First-principles data

## H3PO4-promoted Si–N hydrolysis of the silicon nitride model cluster Si(NH2)2F-NHSiH3 in water, 3 further explicit waters, etchant at 1 mol/L, associative path
ωB97M-V/SMD//B3LYP-D4 results
remark: this method missed its lab check
Gibbs energy at 25 °C of the sixth reaction intermediate (adduct) minus that of the separated reactants: -37.3 kJ mol⁻¹
Gibbs energy of the seventh transition state relative to the separated reactants (2 H transfers, 25 °C): -31.2 kJ/mol
ΔG(INT7) vs. separated reactants (adduct, 25 °C): -78.8 kJ mol⁻¹
Gibbs energy of the eighth transition state relative to the separated reactants (Si-N breaks, 25 °C): -43.3 kJ/mol
free energy of the product complex with respect to the isolated reactants at 25 °C: -88.3 kJ mol⁻¹